DFT results

| crystal | system | method | remark | result |
|---|---|---|---|---|
| reaction NO* → N* + O* on Sc/Si-terminated ScSi(010) (axes c < a < b) | - | harmonic transition-state theory on optB88-vdW//rev-vdW-DF2 | the same calculation in rev-vdW-DF2 missed its lab check on barriers | base-10 logarithm of the forward reaction rate constant in s⁻¹ at 200 °C 13.0; base-10 logarithm of the forward reaction rate constant in s⁻¹ at 300 °C 13.0; base-10 logarithm of the forward reaction rate constant in s⁻¹ at 400 °C 13.0 |
| Cl atom transfer from adsorbed NiCl₂ to the Si-terminated NiSi₂(111) surface, leaving NiCl* | - | harmonic transition-state theory on RPBE//rev-vdW-DF2 | it probably has a faster way to split | base-10 logarithm of the forward reaction rate constant in s⁻¹ at 200 °C 12.7; base-10 logarithm of the forward reaction rate constant in s⁻¹ at 300 °C 12.6; base-10 logarithm of the forward reaction rate constant in s⁻¹ at 400 °C 12.5; log₁₀(k_−1/s⁻¹), reverse step, per site with θ = 1 for each reacting adsorbate, T = 300 °C 4.4; log₁₀ of the surface reaction probability per collision from the gas phase at 300 °C 0.0 |
| reaction cyclo[CH2CH2CHCHCH]* → CpH* + H* on Si-terminated hexagonal MoSi2(10-11) | - | harmonic transition-state theory on optB88-vdW//rev-vdW-DF2 | the same calculation in rev-vdW-DF2 missed its lab check on barriers | base-10 logarithm of the forward reaction rate constant in s⁻¹ at 200 °C 4.7; base-10 logarithm of the forward reaction rate constant in s⁻¹ at 300 °C 6.3; base-10 logarithm of the forward reaction rate constant in s⁻¹ at 400 °C 7.5; log₁₀(k_−1/s⁻¹), reverse step, per site with θ = 1 for each reacting adsorbate, T = 300 °C 3.6 |
| elementary step CH₃NH* → CH₃* + NH* over (Ni,Si)-terminated NiSi(010) indexed with b < a < c | - | harmonic transition-state theory on RPBE//rev-vdW-DF2 | - | base-10 logarithm of the forward reaction rate constant in s⁻¹ at 200 °C -6.1; base-10 logarithm of the forward reaction rate constant in s⁻¹ at 300 °C -2.7; base-10 logarithm of the forward reaction rate constant in s⁻¹ at 400 °C -0.4; log₁₀(k_−1/s⁻¹), reverse step, per site with θ = 1 for each reacting adsorbate, T = 300 °C -10.8 |
| surface step CH₃N(CH)CH₃* + O* → CH₃N(C)CH₃* + OH* on the (0001) face of ruthenium | - | harmonic transition-state theory on r²SCAN+rVV10//rev-vdW-DF2 | the same calculation in rev-vdW-DF2 missed its lab check on barriers | log10 of the forward reaction rate per site in s⁻¹ at unit coverages and 200 °C 1.1; log10 of the forward reaction rate per site in s⁻¹ at unit coverages and 300 °C 3.3; log10 of the forward reaction rate per site in s⁻¹ at unit coverages and 400 °C 4.9; log₁₀(k_−1/s⁻¹), reverse step, per site with θ = 1 for each reacting adsorbate, T = 300 °C 2.6 |
| reaction Hf(N(CH3)2)3N* → Hf(N(CH3)2)2N* + N(CH3)2* on Hf/N-terminated HfN(100) | - | harmonic transition-state theory on rev-vdW-DF2 | this method missed its lab check on barriers; the program warned about an electronic state | base-10 logarithm of the forward reaction rate constant in s⁻¹ at 200 °C 1.2; base-10 logarithm of the forward reaction rate constant in s⁻¹ at 300 °C 3.3; base-10 logarithm of the forward reaction rate constant in s⁻¹ at 400 °C 4.8; log₁₀(k_−1/s⁻¹), reverse step, per site with θ = 1 for each reacting adsorbate, T = 300 °C 4.3 |
| the reaction CH3CH2CH2C* → CH3CH2CHC* + H* on Si-terminated C49-TiSi2(021) (axes a < c < b) | - | harmonic transition-state theory on rev-vdW-DF2 | this method missed its lab check on barriers | base-10 logarithm of the forward reaction rate constant in s⁻¹ at 200 °C 3.3; base-10 logarithm of the forward reaction rate constant in s⁻¹ at 300 °C 4.9; base-10 logarithm of the forward reaction rate constant in s⁻¹ at 400 °C 6.0; log₁₀(k_−1/s⁻¹), reverse step, per site with θ = 1 for each reacting adsorbate, T = 300 °C 6.5 |
| bond scission of adsorbed CH₃C(CH)(CH₃)NH₂ that gives CH₃C(C)(CH₃)NH₂* and H* on cobalt (0001) | - | harmonic transition-state theory on rev-vdW-DF2 | this method missed its lab check on barriers | base-10 logarithm of the forward reaction rate constant in s⁻¹ at 200 °C 11.1; base-10 logarithm of the forward reaction rate constant in s⁻¹ at 300 °C 11.5; base-10 logarithm of the forward reaction rate constant in s⁻¹ at 400 °C 11.8; log₁₀(k_−1/s⁻¹), reverse step, per site with θ = 1 for each reacting adsorbate, T = 300 °C 8.6 |
| dissociation of adsorbed Al(CH₃)₂Cl into adsorbed Al(CH₃)Cl and CH₃ on Al-terminated θ-CuAl₂(001) with 2.2 preadsorbed acetylacetonate ligands per nm² | 1.83 nm² cell, acac: acetylacetonate | harmonic transition-state theory on r²SCAN+rVV10//rev-vdW-DF2 | the same calculation in rev-vdW-DF2 missed its lab check on clean surfaces' barriers; the surface itself rearranges; the layer has a lower arrangement that the search missed; may be too fast, as any rise to the separated fragments isn't counted | base-10 logarithm of the forward reaction rate constant in s⁻¹ at 200 °C 4.0; base-10 logarithm of the forward reaction rate constant in s⁻¹ at 300 °C 5.4; base-10 logarithm of the forward reaction rate constant in s⁻¹ at 400 °C 6.4 |
| bond-breaking step that turns adsorbed CHNH₂ into adsorbed CHNH plus hydrogen adatom on Co/Si-terminated CoSi(100) | - | harmonic transition-state theory on r²SCAN+rVV10//rev-vdW-DF2 | the same calculation in rev-vdW-DF2 missed its lab check on barriers; the slab's lower magnetic state isn't used | base-10 logarithm of the forward reaction rate constant in s⁻¹ at 200 °C 2.4; base-10 logarithm of the forward reaction rate constant in s⁻¹ at 300 °C 4.3; base-10 logarithm of the forward reaction rate constant in s⁻¹ at 400 °C 5.6; log₁₀(k_−1/s⁻¹), reverse step, per site with θ = 1 for each reacting adsorbate, T = 300 °C 5.4 |
| H atom transfer from adsorbed CH₃O to the Si-terminated CoSi₂(111) surface, leaving HCHO* | - | harmonic transition-state theory on rev-vdW-DF2 | this method missed its lab check on barriers | base-10 logarithm of the forward reaction rate constant in s⁻¹ at 200 °C 1.0; base-10 logarithm of the forward reaction rate constant in s⁻¹ at 300 °C 2.9; base-10 logarithm of the forward reaction rate constant in s⁻¹ at 400 °C 4.2; log₁₀(k_−1/s⁻¹), reverse step, per site with θ = 1 for each reacting adsorbate, T = 300 °C 7.4 |
| reaction Ti(N(CH3)2)2Cp(NH)* → Ti(N(CH3)2)Cp(NH)* + N(CH3)2* on N/Ti-terminated TiN(100) | - | harmonic transition-state theory on RPBE//rev-vdW-DF2 | - | base-10 logarithm of the forward reaction rate constant in s⁻¹ at 200 °C 10.3; base-10 logarithm of the forward reaction rate constant in s⁻¹ at 300 °C 10.8; base-10 logarithm of the forward reaction rate constant in s⁻¹ at 400 °C 11.1; log₁₀(k_−1/s⁻¹), reverse step, per site with θ = 1 for each reacting adsorbate, T = 300 °C -0.4 |
| reaction Mo(NH2)(Cp)* → MoCp(NH)* + H* on Mo/N-terminated β-Mo2N(001) | - | harmonic transition-state theory on rev-vdW-DF2 | this method missed its lab check on barriers | base-10 logarithm of the forward reaction rate constant in s⁻¹ at 200 °C 4.4; base-10 logarithm of the forward reaction rate constant in s⁻¹ at 300 °C 5.9; base-10 logarithm of the forward reaction rate constant in s⁻¹ at 400 °C 7.0; log₁₀(k_−1/s⁻¹), reverse step, per site with θ = 1 for each reacting adsorbate, T = 300 °C 1.6 |
| the reaction BH3* → BH2* + H* on Rh(111) precovered with 4.0 Cl per nm² | 1.01 nm² cell | harmonic transition-state theory on optB88-vdW//rev-vdW-DF2 | the same calculation in rev-vdW-DF2 missed its lab check on clean surfaces' barriers | base-10 logarithm of the forward reaction rate constant in s⁻¹ at 200 °C 12.5; base-10 logarithm of the forward reaction rate constant in s⁻¹ at 300 °C 12.7; base-10 logarithm of the forward reaction rate constant in s⁻¹ at 400 °C 12.9; log₁₀(k_−1/s⁻¹), reverse step, per site with θ = 1 for each reacting adsorbate, T = 300 °C 12.3 |
| CH₃N(CH)CH₂* -> CH₃N(C)CH₂* + H* on δ-Ni₂Si(100) with Ni termination, in the b < a < c setting | - | harmonic transition-state theory on optB88-vdW//rev-vdW-DF2 | the same calculation in rev-vdW-DF2 missed its lab check on barriers | base-10 logarithm of the forward reaction rate constant in s⁻¹ at 200 °C 3.7; base-10 logarithm of the forward reaction rate constant in s⁻¹ at 300 °C 5.3; base-10 logarithm of the forward reaction rate constant in s⁻¹ at 400 °C 6.4; log₁₀(k_−1/s⁻¹), reverse step, per site with θ = 1 for each reacting adsorbate, T = 300 °C 10.0 |
| *Ta(CH₃)₃Cl₂ + *SiCl₃ → *Ta(CH₃)₃Cl + *SiCl₄ on Si-terminated TaSi₂(101̄2) | - | harmonic transition-state theory on RPBE//rev-vdW-DF2 | - | log10 of the forward reaction rate per site in s⁻¹ at unit coverages and 200 °C -3.7; log10 of the forward reaction rate per site in s⁻¹ at unit coverages and 300 °C -0.7; log10 of the forward reaction rate per site in s⁻¹ at unit coverages and 400 °C 1.4; log₁₀(k_−1/s⁻¹), reverse step, per site with θ = 1 for each reacting adsorbate, T = 300 °C -3.7 |
| Pt(CH₂CHCH₂)* → Pt(CH₂CHCH)* + H* step on the Si-terminated PtSi(011) slab (axes b < a < c) | - | harmonic transition-state theory on rev-vdW-DF2 | this method missed its lab check on barriers; the barrier may be too low, as DFT didn't follow the whole path | base-10 logarithm of the forward reaction rate constant in s⁻¹ at 200 °C 3.0; base-10 logarithm of the forward reaction rate constant in s⁻¹ at 300 °C 4.7; base-10 logarithm of the forward reaction rate constant in s⁻¹ at 400 °C 6.0; log₁₀(k_−1/s⁻¹), reverse step, per site with θ = 1 for each reacting adsorbate, T = 300 °C 3.8 |
| bond scission of adsorbed NHN that gives N₂* and H* on tungsten (110) | - | harmonic transition-state theory on optB88-vdW//rev-vdW-DF2 | the same calculation in rev-vdW-DF2 missed its lab check on barriers | base-10 logarithm of the forward reaction rate constant in s⁻¹ at 200 °C 1.8; base-10 logarithm of the forward reaction rate constant in s⁻¹ at 300 °C 3.9; base-10 logarithm of the forward reaction rate constant in s⁻¹ at 400 °C 5.3; log₁₀(k_−1/s⁻¹), reverse step, per site with θ = 1 for each reacting adsorbate, T = 300 °C -0.3 |
| reaction Ir(acac)(CO)2* → Ir(CO)2* + acac* on Ir(111) precovered with 1.2 acac per nm² | 1.61 nm² cell, acac: acetylacetonate | harmonic transition-state theory on r²SCAN+rVV10//rev-vdW-DF2 | the same calculation in rev-vdW-DF2 missed its lab check on clean surfaces' barriers; the saddle has no imaginary mode on a rigid slab; DFT didn't follow the whole path; may be too fast, as any rise to the separated fragments isn't counted | base-10 logarithm of the forward reaction rate constant in s⁻¹ at 200 °C 2.0; base-10 logarithm of the forward reaction rate constant in s⁻¹ at 300 °C 3.8; base-10 logarithm of the forward reaction rate constant in s⁻¹ at 400 °C 5.0; log10(reaction probability per collision from the gas) at 300 °C, site blocking by the layer ignored 0.0 |
| H atom transfer from adsorbed AlHF₂ to the Al-terminated RuAl(100) surface, leaving AlF₂* | - | harmonic transition-state theory on RPBE//rev-vdW-DF2 | - | base-10 logarithm of the forward reaction rate constant in s⁻¹ at 200 °C 1.9; base-10 logarithm of the forward reaction rate constant in s⁻¹ at 300 °C 3.9; base-10 logarithm of the forward reaction rate constant in s⁻¹ at 400 °C 5.3; log₁₀(k_−1/s⁻¹), reverse step, per site with θ = 1 for each reacting adsorbate, T = 300 °C 8.6; log₁₀ of the surface reaction probability per collision from the gas phase at 300 °C 0.0 |
| the reaction CHCHCHCHCCH* + O* → CHCCHCHCCH* + OH* on Mo(111) | - | harmonic transition-state theory on optB88-vdW//rev-vdW-DF2 | the same calculation in rev-vdW-DF2 missed its lab check on barriers | log10 of the forward reaction rate per site in s⁻¹ at unit coverages and 200 °C -0.8; log10 of the forward reaction rate per site in s⁻¹ at unit coverages and 300 °C 1.6; log10 of the forward reaction rate per site in s⁻¹ at unit coverages and 400 °C 3.3; log₁₀(k_−1/s⁻¹), reverse step, per site with θ = 1 for each reacting adsorbate, T = 300 °C -1.6 |
| the reaction RhH(PF3)4* → RhH(PF3)3* + PF3* on Si-terminated MnP-type RhSi(011) (axes b < a < c) precovered with 5.1 I per nm² | 1.58 nm² cell | harmonic transition-state theory on r²SCAN+rVV10//rev-vdW-DF2 | the same calculation in rev-vdW-DF2 missed its lab check on clean surfaces' barriers; the layer rearranges into a higher form than its reference, and a lower one may exist; the search may have missed a lower arrangement of the layer; may be too fast, as any rise to the separated fragments isn't counted | base-10 logarithm of the forward reaction rate constant in s⁻¹ at 200 °C 2.6; base-10 logarithm of the forward reaction rate constant in s⁻¹ at 300 °C 4.3; base-10 logarithm of the forward reaction rate constant in s⁻¹ at 400 °C 5.6; log10(reaction probability per collision from the gas) at 300 °C, site blocking by the layer ignored -9.3 |
| the reaction TaBr* → Ta* + Br* on N-terminated ε-TaN(10-11) | - | harmonic transition-state theory on RPBE//rev-vdW-DF2 | - | base-10 logarithm of the forward reaction rate constant in s⁻¹ at 200 °C 4.3; base-10 logarithm of the forward reaction rate constant in s⁻¹ at 300 °C 5.7; base-10 logarithm of the forward reaction rate constant in s⁻¹ at 400 °C 6.7; log₁₀(k_−1/s⁻¹), reverse step, per site with θ = 1 for each reacting adsorbate, T = 300 °C 11.8 |
| reaction Ni(CH2CHCH2)(Cp)* + H* → Ni(Cp)* + CH3CHCH2* on Ni(111) | - | harmonic transition-state theory on optB88-vdW//rev-vdW-DF2 | the same calculation in rev-vdW-DF2 missed its lab check on barriers; the path may rise further; a much lower path may exist; only an estimate, as no saddle converged | log10 of the forward reaction rate per site in s⁻¹ at unit coverages and 200 °C -0.5; log10 of the forward reaction rate per site in s⁻¹ at unit coverages and 300 °C 1.7; log10 of the forward reaction rate per site in s⁻¹ at unit coverages and 400 °C 3.3; log₁₀(k_−1/s⁻¹), reverse step, per site with θ = 1 for each reacting adsorbate, T = 300 °C -9.4 |
| reaction Sc(CH3C(CH2)CH3)Cp2* → ScCp2* + CH3C(CH2)CH3* on Al/Sc-terminated Al3Sc(111) | - | harmonic transition-state theory on RPBE//rev-vdW-DF2 | the path may rise further; only an estimate, as no saddle converged | base-10 logarithm of the forward reaction rate constant in s⁻¹ at 200 °C 11.5; base-10 logarithm of the forward reaction rate constant in s⁻¹ at 300 °C 11.6; base-10 logarithm of the forward reaction rate constant in s⁻¹ at 400 °C 11.7; log₁₀(k_−1/s⁻¹), reverse step, per site with θ = 1 for each reacting adsorbate, T = 300 °C 8.1 |
| reaction step NiCl₂* + Al(N(CH₃)₂)3* → NiCl* + Al(N(CH₃)₂)3Cl* on NiAl(110) with both Al and Ni in the terminating layer | - | harmonic transition-state theory on RPBE//rev-vdW-DF2 | only an estimate, as no saddle converged | log10 of the forward reaction rate per site in s⁻¹ at unit coverages and 200 °C 0.4; log10 of the forward reaction rate per site in s⁻¹ at unit coverages and 300 °C 2.3; log10 of the forward reaction rate per site in s⁻¹ at unit coverages and 400 °C 3.6; log₁₀(k_−1/s⁻¹), reverse step, per site with θ = 1 for each reacting adsorbate, T = 300 °C 9.5 |
| cyclo[CH(SiI₂)CHCHCHCH]* → cyclo[CH(SiI)CHCHCHCH]* + I* on Ru/Si-terminated CsCl-type RuSi(110) | - | harmonic transition-state theory on rev-vdW-DF2 | this method missed its lab check on barriers | base-10 logarithm of the forward reaction rate constant in s⁻¹ at 200 °C 10.4; base-10 logarithm of the forward reaction rate constant in s⁻¹ at 300 °C 10.7; base-10 logarithm of the forward reaction rate constant in s⁻¹ at 400 °C 11.0; log₁₀(k_−1/s⁻¹), reverse step, per site with θ = 1 for each reacting adsorbate, T = 300 °C 7.5 |
| elementary step CHNH* + * → CH* + NH* on Pt(111) | - | harmonic transition-state theory on rev-vdW-DF2 | this method missed its lab check on barriers | base-10 logarithm of the forward reaction rate constant in s⁻¹ at 200 °C -4.9; base-10 logarithm of the forward reaction rate constant in s⁻¹ at 300 °C -1.8; base-10 logarithm of the forward reaction rate constant in s⁻¹ at 400 °C 0.4; log₁₀(k_−1/s⁻¹), reverse step, per site with θ = 1 for each reacting adsorbate, T = 300 °C -4.6 |
| reaction Ir(acac)(CO)2* → Ir(acac)(CO)* + CO* on Si-terminated IrSi(011) (axes b < a < c) precovered with 6.4 Cl per nm² | 1.57 nm² cell, acac: acetylacetonate | harmonic transition-state theory on RPBE//rev-vdW-DF2 | the surface itself rearranges; the layer rearranges into a higher form than its reference, and a lower one may exist; may be too fast, as any rise to the separated fragments isn't counted; the reactant is unbound in this method, so this means little | base-10 logarithm of the forward reaction rate constant in s⁻¹ at 200 °C 9.5; base-10 logarithm of the forward reaction rate constant in s⁻¹ at 300 °C 10.1; base-10 logarithm of the forward reaction rate constant in s⁻¹ at 400 °C 10.5 |
| *Al(CH₃)₃ + *TiI₄ → *Al(CH₃)₃I + *TiI₃ on Al-terminated Al₃Ti(110) | - | harmonic transition-state theory on rev-vdW-DF2 | this method missed its lab check on barriers; close to its periodic image, so may depend on the cell's size; the path may rise further; a much lower path may exist; only an estimate, as no saddle converged | log10 of the forward reaction rate per site in s⁻¹ at unit coverages and 200 °C -7.2; log10 of the forward reaction rate per site in s⁻¹ at unit coverages and 300 °C -3.7; log10 of the forward reaction rate per site in s⁻¹ at unit coverages and 400 °C -1.3; log₁₀(k_−1/s⁻¹), reverse step, per site with θ = 1 for each reacting adsorbate, T = 300 °C -2.8 |
| surface decomposition of WO₂I* to WO₂* + I* on the Si termination of tetragonal-phase WSi₂(112) | - | harmonic transition-state theory on RPBE//rev-vdW-DF2 | - | base-10 logarithm of the forward reaction rate constant in s⁻¹ at 200 °C 10.8; base-10 logarithm of the forward reaction rate constant in s⁻¹ at 300 °C 11.0; base-10 logarithm of the forward reaction rate constant in s⁻¹ at 400 °C 11.2 |
| bond-breaking step that turns adsorbed CHC into adsorbed C2 plus hydrogen adatom on Al/Co-terminated CoAl(110) | - | harmonic transition-state theory on rev-vdW-DF2 | this method missed its lab check on barriers | base-10 logarithm of the forward reaction rate constant in s⁻¹ at 200 °C 0.7; base-10 logarithm of the forward reaction rate constant in s⁻¹ at 300 °C 2.9; base-10 logarithm of the forward reaction rate constant in s⁻¹ at 400 °C 4.5 |